| Formula | Space group | Case | Method | Remark | Energy of substitution [eV] |
|---|---|---|---|---|---|
| Th$_2$S$_2$SeH$_2$ | - | point defect As$_{\mathrm{Se}}$ in a sheet, site fraction 1/4 | PET-OMat-S (machine-learned potential) | - | 1.50 |
| SbTe$_5$ | #10 | point defect Sn$_{\mathrm{Sb}}$, site fraction 1/4 | GGA-PBEsol | - | -0.31 |
| TaMo | #139 | point defect Zr$_{\mathrm{Ta}}$ (8-fold site), site fraction 1/16 | r²SCAN | - | 0.68 |
| copper germanium selenide | #157 | point defect Bi$_{\mathrm{Ge}}$, site fraction 1/6 | r²SCAN | - | -0.16 |
| LaIrSbO6 | P312 | N substituting for O, 1 in 18 | r²SCAN | doubtful: the reference from which the result counts may be unsound | 3.20 |
| HfMnIr2Co2Al2 | P-4m2 | Hg substituting for Al (8-fold site), 1 in 8 | r²SCAN | - | 3.42 |
| RaSrBr$_4$ | #166 | point defect Na$_{\mathrm{Sr}}$, site fraction 1/4 | GGA-PBEsol | - | 4.32 |
| GeSiN$_2$O | #7 | point defect Cl$_{\mathrm{O}}$ (next to 1 Ge and 1 Si), site fraction 1/8 | r²SCAN | doubtful: two programs disagree under PBEsol | 4.98 |